Calculated properties

We ran TASK on the (111) surface of L12 ZrPt3 in Pm-3m (9.2 Å film) and found that its work function Φ is 4.73 eV.

We ran DFT (r2SCAN) on the (100) facet of Hf$_4$ZrC$_2$N$_3$ in C2/m (9.3 Å thick film) and found that its work function Φ is 3.80 eV.

We ran hybrid DFT (HSE06) on the (110) facet of Nb$_8$V$_2$Mo in C2/m (8.7 Å thick film) and found that its work function Φ is 3.88 eV.

When a (001) thin film of ZrGa$_2$Al$_3$ (approximately 12 Å thick, indexed in the ordered unit cell, with Zn on the outermost Al sites) is calculated with hybrid DFT (HSE06), the work function Φ is 4.37 eV.

We ran r2SCAN-L on the (100) facet of VCr$_2$Mn in I4/mmm (8.0 Å thick film) and found that its work function Φ is 4.79 eV.

When the (100) facet of Au$_2$InSn in Pmmn (4.2 Å thick film) is calculated with r2SCAN+SOC, the work function Φ is 4.29 eV.

When the (11$\bar{2}$0) facet of Hf$_4$SnC$_2$Se in P$\bar{6}$m2 (6.7 Å thick film) is calculated with hybrid DFT (HSE06), the work function Φ is 3.57 eV.

When the (100) facet of Nb$_7$Mo in I4/mmm (11.5 Å thick film) is calculated with DFT (r2SCAN), the work function Φ is 4.57 eV.

We ran mBEEF on the (100) facet of V$_2$Sn in I4/mmm (4.8 Å thick film) and found that its work function Φ is 3.98 eV.

We ran DFT (PBEsol) on the (10$\bar{1}$0) facet of YCuZn in P$\bar{6}$2m (18.3 Å thick film) and found that its work function Φ is 3.27 eV.

When the (001) surface of Pd8InGa2 in Immm (6.1 Å film) is calculated with hybrid DFT (HSE06), the work function Φ is 4.86 eV.

We ran DFT (PBEsol) on the (010) facet of Y$_2$IrNi in P2$_1$/m (4.1 Å thick film) and found that its work function Φ is 3.34 eV.

When a (001) thin film of BaNiGe (approximately 8 Å thick, indexed in the ordered unit cell, with Sn on the outermost Ge sites) is calculated with DFT (r2SCAN), the work function Φ is 4.30 eV.

When the (110) surface of Mg2HfZn3 in P4/mmm (8.9 Å film) is calculated with hybrid DFT (HSE06), the work function Φ is 3.87 eV.

When the (001) facet of ZrPdSn in Pnma (11.8 Å thick film) is calculated with vdW-DF2, the work function Φ is 4.93 eV.

When the (100) facet of tungsten diphosphide (WP$_2$) in Cmc2$_1$ (7.9 Å thick film) is calculated with hybrid DFT (HSE06), the work function Φ is 4.77 eV.

When the (001) facet of AgInSn$_3$ in C2/m (11.6 Å thick film) is calculated with v2-sregTM, the work function Φ is 4.07 eV.

We ran DFT (LDA) on a (110) thin film of SnAu (about 15 Å thick, with indium in place of the outermost tin) and found that its work function Φ is 4.61 eV.

When the (110) surface of VNi5 in C2/m (6.3 Å film) is calculated with HISS, the work function Φ is 4.73 eV.

We ran r2SCAN+SOC on the (010) facet of Mg$_3$In$_2$Ga in Cmmm (20.4 Å thick film) and found that its work function Φ is 3.87 eV.

When the (100) facet of Ti$_5$WZn$_2$ in I4/mmm (6.8 Å thick film) is calculated with r2SCAN+SOC, the work function Φ is 4.35 eV.

We ran DFT (LDA) on the (11$\bar{2}$0) facet of Ni$_2$AgIn$_2$ in P3m1 (6.4 Å thick film) and found that its work function Φ is 4.70 eV.

We ran DFT (PBEsol) on the (001) surface of LiRuO3 in P21/m (14.2 Å film) and found that its work function Φ is 5.81 eV.

We ran HISS on the (010) facet of Cu$_2$Ni$_3$Sn$_2$ in Cm (9.7 Å thick film) and found that its work function Φ is 4.51 eV.